Computed values

[r2SCAN+rVV10] β-Si3N4(0001) bearing 6.0 OH and 6.0 NH per nm², following the adsorption of 4.0 HF per nm², 1.50 nm^2 surface supercell (remark: a rebuilt layer, which a real surface needn't reach; from a provisional projection; the starting surface has a lower form): average H–N ICOHP of added H bonded to 1 N = -8.93 eV, mean ICOBI per H–N bond, added H with 1 N neighbours = 0.87
[r2SCAN+rVV10] a rearranged form of α-cristobalite SiO2(101) with NH2, after adsorbing 3.7 HF per nm², 1.63 nm² cell (remark: from a provisional projection; the surface is metastable, as it has a lower form): average H–N ICOHP of added H bonded to 1 N = -8.89 eV, mean ICOBI per H–N bond, added H with 1 N neighbours = 0.87